| compound | system | method | remark | result |
|---|---|---|---|---|
| amorphous In2O3 | O atom (neighbours In at 2.14 Å (which has 6 O), In at 2.21 Å (6 O), In at 2.31 Å (6 O), In at 2.31 Å (6 O)), melt-quench model no. 3, without defects, 1 eV smearing, energy calibration from the experimental ZnO peak position | r2SCAN with half a core hole | not checked against measurements; a learned potential made the glass | absolute height of the 1st of 3 peaks in the oxygen K-edge absorption spectrum 1.12 Mb; σ_abs at O K-edge peak 2 of 3 1.14 Mb; σ_abs at the 3rd of 3 O K-edge peaks 0.54 Mb |
| amorphous In-Ga-O with In:Ga = 1:1 | O atom (neighbours Ga at 1.83 Å (which has 4 O), Ga at 1.87 Å (4 O), In at 2.09 Å (5 O)), melt-quench model no. 3, without defects, 1 eV smearing, energy calibration from the experimental ZnO peak position | r2SCAN with a full core hole | not checked against measurements; a learned potential made the glass | absolute height of the 1st of 3 peaks in the oxygen K-edge absorption spectrum 1.15 Mb; σ_abs at O K-edge peak 2 of 3 1.36 Mb; σ_abs at the 3rd of 3 O K-edge peaks 0.36 Mb |
| amorphous InGaZnO4 of low density (5.24 g/cm³) | O atom (neighbours Ga at 1.87 Å (which has 4 O), Zn at 1.89 Å (4 O), In at 2.12 Å (5 O)), defect-free, quenched sample 1, 1 eV broadening, energy scale calibrated to ZnO's measured peak | LAK with a full core hole on r2SCAN geometries | not checked against measurements; a learned potential made the glass | absolute height of the 1st of 2 peaks in the oxygen K-edge absorption spectrum 0.93 Mb; σ_abs at O K-edge peak 2 of 2 0.83 Mb |
| a-InGaZnO (In:Ga:Zn = 1:3:6) | O atom (neighbours Zn at 1.90 Å (which has 4 O), Zn at 1.92 Å (4 O), Zn at 2.14 Å (4 O), In at 2.15 Å (5 O)), melt-quench model no. 4, without defects, 1 eV smearing, energy calibration from the experimental ZnO peak position | LAK with a full core hole on r2SCAN geometries | not checked against measurements; a learned potential made the glass | absolute height of the 1st of 4 peaks in the oxygen K-edge absorption spectrum 1.00 Mb; σ_abs at O K-edge peak 2 of 4 1.05 Mb; σ_abs at the 3rd of 4 O K-edge peaks 0.36 Mb; σ_peak (O K-edge, peak 4 of 4) 0.41 Mb |
| a-InGaZnO (In:Ga:Zn = 3:1:2) | O atom (neighbours Zn at 1.90 Å (which has 4 O), In at 2.03 Å (6 O), In at 2.05 Å (6 O)), 1 eV broadening applied, energies calibrated with the experimental ZnO peak, for defect-free quenched realization 4 after reorganising to a lower-energy structure | LAK with a full core hole on r2SCAN geometries | not checked against measurements; a learned potential made the glass | absolute height of the 1st of 2 peaks in the oxygen K-edge absorption spectrum 0.96 Mb; σ_abs at O K-edge peak 2 of 2 0.84 Mb |
| a-InGaZnO (In:Ga:Zn = 5:1:6) | O atom (of a hydroxyl; neighbours Ga at 2.05 Å (which has 5 O), Zn at 2.12 Å (5 O), In at 2.22 Å (5 O); H at 0.984 Å; 0.98 Å from the defect) at interstitial H (charge +1; as a hydroxyl; nearest metals Zn at 2.6 Å, Ga at 2.7 Å, Zn at 2.8 Å, Zn at 2.8 Å and In at 2.9 Å), broadening width 1 eV, energies corrected to reproduce the experimental peak in ZnO | LAK with a full core hole on r2SCAN geometries | not checked against measurements; a learned potential made the glass | absolute height of the 1st of 3 peaks in the oxygen K-edge absorption spectrum 1.02 Mb; σ_abs at O K-edge peak 2 of 3 1.23 Mb; σ_abs at the 3rd of 3 O K-edge peaks 0.46 Mb |
| amorphous In-Ga-Zn oxide (In:Ga:Zn = 1:1:4) | mean spectrum of 8 random O atoms, defect-free, quenched sample 2, 1 eV broadening, energy scale calibrated to ZnO's measured peak | LAK with a full core hole on r2SCAN geometries | not checked against measurements; a learned potential made the glass | oxygen K-shell absorption cross-section σ at the spectrum's only peak 1.04 Mb |
| amorphous Ga2O3 | O atom (neighbours Ga at 1.83 Å (which has 4 O), Ga at 1.83 Å (4 O), Ga at 2.02 Å (6 O)), melt-quench model no. 1, without defects, 1 eV smearing, energy calibration from the experimental ZnO peak position | r2SCAN with half a core hole | not checked against measurements; a learned potential made the glass | absolute height of the 1st of 3 peaks in the oxygen K-edge absorption spectrum 1.06 Mb; σ_abs at O K-edge peak 2 of 3 1.20 Mb; σ_abs at the 3rd of 3 O K-edge peaks 0.51 Mb |
| a-InGaZnO (In:Ga:Zn = 1:1:2) | O atom (neighbours Ga at 1.89 Å (which has 4 O), Zn at 1.97 Å (5 O), Zn at 2.06 Å (4 O), In at 2.63 Å (6 O); 2.02 Å from the defect) at an O vacancy (charge +2; the missing O was bonded to 2 In and 2 Zn; nearest metals Zn at 2.0 Å, In at 2.4 Å, In at 2.4 Å, Zn at 3.0 Å and Ga at 3.4 Å), broadening width 1 eV, energies corrected to reproduce the experimental peak in ZnO | LAK with a full core hole on r2SCAN geometries | not checked against measurements; a learned potential made the glass; includes a lasting rearrangement of the glass | absolute height of the 1st of 3 peaks in the oxygen K-edge absorption spectrum 0.83 Mb; σ_abs at O K-edge peak 2 of 3 0.91 Mb; σ_abs at the 3rd of 3 O K-edge peaks 0.39 Mb |
| a-InGaZnO (In:Ga:Zn = 2:1:1) | O atom (neighbours Ga at 1.86 Å (which has 5 O), Zn at 1.87 Å (4 O), In at 2.05 Å (5 O); 2.51 Å from the defect) at an O vacancy (charge +2; the missing O was bonded to 2 In and 2 Zn; nearest metals Zn at 2.2 Å, Zn at 2.4 Å, In at 2.5 Å, In at 2.7 Å and Ga at 2.9 Å), broadening width 1 eV, energies corrected to reproduce the experimental peak in ZnO | LAK with a full core hole on r2SCAN geometries | not checked against measurements; a learned potential made the glass; includes a lasting rearrangement of the glass | absolute height of the 1st of 5 peaks in the oxygen K-edge absorption spectrum 0.81 Mb; σ_abs at O K-edge peak 2 of 5 0.86 Mb; σ_abs at the 3rd of 5 O K-edge peaks 0.55 Mb; σ_peak (O K-edge, peak 4 of 5) 0.55 Mb; σ_peak (O K-edge, peak 5 of 5) 0.52 Mb |
| a-InGaZnO (In:Ga:Zn = 4:1:1) | mean spectrum of 8 random O atoms, melt-quench model no. 3, without defects, 1 eV smearing, energy calibration from the experimental ZnO peak position | r2SCAN with a full core hole | not checked against measurements; a learned potential made the glass | absolute height of the 1st of 2 peaks in the oxygen K-edge absorption spectrum 1.00 Mb; σ_abs at O K-edge peak 2 of 2 0.73 Mb |
| a-InGaZnO (In:Ga:Zn = 5:1:3) | O atom (neighbours In at 2.08 Å (which has 5 O), In at 2.16 Å (6 O), In at 2.19 Å (5 O), In at 2.33 Å (6 O); 2.54 Å from the defect) at an O vacancy (charge 0; the missing O was bonded to 3 In and 1 Zn; nearest metals Zn at 1.6 Å, In at 2.0 Å, In at 2.2 Å, In at 2.4 Å and In at 3.6 Å), broadening width 1 eV, energies corrected to reproduce the experimental peak in ZnO | LAK with a full core hole on r2SCAN geometries | not checked against measurements; a learned potential made the glass; it may ionize in a larger cell | absolute height of the 1st of 3 peaks in the oxygen K-edge absorption spectrum 0.88 Mb; σ_abs at O K-edge peak 2 of 3 0.68 Mb; σ_abs at the 3rd of 3 O K-edge peaks 0.59 Mb |
| amorphous In-Ga-Zn oxide (In:Ga:Zn = 1:2:1) | O atom (neighbours Ga at 1.80 Å (which has 4 O), Ga at 1.87 Å (4 O), Ga at 1.91 Å (5 O)), defect-free, quenched sample 1, 1 eV broadening, energy scale calibrated to ZnO's measured peak | r2SCAN with a full core hole | not checked against measurements; a learned potential made the glass | absolute height of the 1st of 2 peaks in the oxygen K-edge absorption spectrum 1.44 Mb; σ_abs at O K-edge peak 2 of 2 0.63 Mb |
| a-InGaZnO (In:Ga:Zn = 1:3:2) | O atom (neighbours Ga at 1.85 Å (which has 4 O), Ga at 1.86 Å (4 O), In at 2.30 Å (6 O); 2.38 Å from the defect) at an O vacancy (charge 0; the missing O was bonded to 1 In and 3 Ga; nearest metals Ga at 1.4 Å, Ga at 1.5 Å, Ga at 2.4 Å, In at 2.4 Å and Ga at 3.2 Å), broadening width 1 eV, energies corrected to reproduce the experimental peak in ZnO | LAK with a full core hole on r2SCAN geometries | not checked against measurements; a learned potential made the glass | absolute height of the 1st of 4 peaks in the oxygen K-edge absorption spectrum 1.14 Mb; σ_abs at O K-edge peak 2 of 4 0.98 Mb; σ_abs at the 3rd of 4 O K-edge peaks 0.67 Mb; σ_peak (O K-edge, peak 4 of 4) 0.37 Mb |
| amorphous In-Ga oxide (In:Ga = 3:1) | O atom (neighbours Ga at 1.85 Å (which has 4 O), In at 2.12 Å (4 O), In at 2.17 Å (6 O)), defect-free, quenched sample 2, 1 eV broadening, energy scale calibrated to ZnO's measured peak | LAK with a full core hole on r2SCAN geometries | not checked against measurements; a learned potential made the glass | absolute height of the 1st of 3 peaks in the oxygen K-edge absorption spectrum 1.06 Mb; σ_abs at O K-edge peak 2 of 3 0.89 Mb; σ_abs at the 3rd of 3 O K-edge peaks 0.57 Mb |
| a-InGaZnO (In:Ga:Zn = 4:2:3) | O atom (neighbours Ga at 1.84 Å (which has 4 O), Ga at 1.86 Å (4 O), Ga at 1.94 Å (5 O)), melt-quench model no. 4, without defects, 1 eV smearing, energy calibration from the experimental ZnO peak position | r2SCAN with a full core hole | not checked against measurements; a learned potential made the glass | absolute height of the 1st of 2 peaks in the oxygen K-edge absorption spectrum 1.23 Mb; σ_abs at O K-edge peak 2 of 2 0.67 Mb |
| a-InGaZnO (In:Ga:Zn = 10:1:1) | O atom (of a hydroxyl; neighbours In at 2.11 Å (which has 6 O), In at 2.13 Å (6 O); H at 0.973 Å; 0.97 Å from the defect) at interstitial H (charge +1; as a hydroxyl; nearest metals In at 2.6 Å, In at 2.6 Å, Ga at 2.7 Å, In at 3.1 Å and Zn at 3.2 Å), broadening width 1 eV, energies corrected to reproduce the experimental peak in ZnO | r2SCAN with a full core hole | not checked against measurements; a learned potential made the glass | absolute height of the 1st of 2 peaks in the oxygen K-edge absorption spectrum 1.38 Mb; σ_abs at O K-edge peak 2 of 2 0.41 Mb |
| amorphous In-Zn-O with In:Zn = 1:3 | O atom (neighbours Zn at 2.07 Å (which has 4 O), In at 2.14 Å (6 O), In at 2.18 Å (6 O), In at 2.18 Å (6 O)), melt-quench model no. 4, without defects, 1 eV smearing, energy calibration from the experimental ZnO peak position | r2SCAN with a full core hole | not checked against measurements; a learned potential made the glass | absolute height of the 1st of 4 peaks in the oxygen K-edge absorption spectrum 1.21 Mb; σ_abs at O K-edge peak 2 of 4 0.82 Mb; σ_abs at the 3rd of 4 O K-edge peaks 0.66 Mb; σ_peak (O K-edge, peak 4 of 4) 0.37 Mb |
| a-InGaZnO (In:Ga:Zn = 3:1:1) | O atom (neighbours In at 2.10 Å (which has 5 O), In at 2.16 Å (4 O), In at 2.26 Å (6 O), In at 2.45 Å (6 O); 2.27 Å from the defect) at an O vacancy (charge +2; the missing O was bonded to 3 In; nearest metals In at 2.1 Å, In at 2.2 Å, In at 2.3 Å, In at 3.2 Å and In at 3.3 Å), broadening width 1 eV, energies corrected to reproduce the experimental peak in ZnO | r2SCAN with a full core hole | not checked against measurements; a learned potential made the glass | absolute height of the 1st of 2 peaks in the oxygen K-edge absorption spectrum 0.97 Mb; σ_abs at O K-edge peak 2 of 2 0.62 Mb |